1. TlAgS [Pnma, no. 62]: hybrid DFT (HSE06) calculated least direct gap 1.07 eV